Computed values

| formula | space group | method | remark | CBM effective mass [mₑ] |
|---|---|---|---|---|
| ZrSeS4 | P2/m | optB88-vdW | - | 0.20 |
| RbLiCdO2 | C2/m, monoclinic | vdW-DF-C09 | - | 0.33 |
| Cd2Sn2SSe3 | P3m1 | GGA-PBEsol | - | 0.57 |
| SrNb2O6 | C2/m, monoclinic | r²SCAN | - | 1.15 |
| Pb2F2ClBr | P4mm, tetragonal | WC | - | 0.42 |
| NaCuAl2Se4 | I-4 | GGA-PBEsol | - | 0.16 |
| HgZn7Se8 | P3m1 | GGA-PBEsol | - | 0.06 |
| SbPO2F6 | P-1, triclinic | HSE06+D3(BJ) | - | 0.94 |
| HfPbSi2O8 | I-4m2, tetragonal | GGA-PBEsol | - | 0.35 |
| BaSr2O3 | Immm, orthorhombic | r²SCAN+rVV10 | doubtful | 0.51 |
| KAl2NbO6 | R3, rhombohedral | GGA-PBEsol | - | 2.01 |
| Cs2PbBrI3 | Immm | MGGAC | - | 0.24 |
| Ba2ZrSnO6 | P4/mmm, tetragonal | vdW-DF3-opt2 | - | 0.32 |
| SrHfNb2O8 | C2/m, monoclinic | r²SCAN | - | 1.03 |
| MgHgZn2S4 | P3m1, trigonal | TASK | - | 0.27 |
| KLiCdTe2 | P3m1, trigonal | TM | - | 0.15 |
| In3Ga4P4As3 | R3m, rhombohedral | r²SCAN+rVV10 | - | 0.07 |
| MgAlSiN3 | P21, monoclinic | HSEsol | - | 0.35 |
| Au3AsS4 | Pmn21, orthorhombic | r²SCAN | doubtful: the gap is so narrow that the bands may be inverted | 1.17 |
| Li4H2O2BrCl | Pm, monoclinic | GGA-PBEsol | - | 0.47 |
| InAl3PSb3 | R3m, rhombohedral | r²SCAN | - | 0.18 |
| PdO2 | P-3m1, trigonal | LDA+U | - | 0.80 |
| Li6SbO5I | F-43m, cubic | r²SCAN+D3(BJ)-ATM | - | 0.51 |
| BaSrHfS4 | P21/m, monoclinic | EV93 | - | 0.72 |
| Lu4Te5S | Pm | r²SCAN | doubtful | 0.53 |
| Ba3Sr3Se2Te4 | C2 | GGA-PBEsol | doubtful | 0.37 |
| In3Ga2B2P7 | R3m | HSE | - | 0.20 |
| Mg2ZrTiO6 | C2/m, monoclinic | GGA-PBEsol | doubtful | 0.91 |
| Sr4O2IBr3 | Cm, monoclinic | LDA | - | 0.31 |
| MgGa2S3Te | P1, triclinic | LDA | - | 0.21 |
| HgTa2O6 | Imm2, orthorhombic | HSE | - | 0.58 |
| HfSnPtS6 | P3m1, trigonal | r²SCAN | - | 0.53 |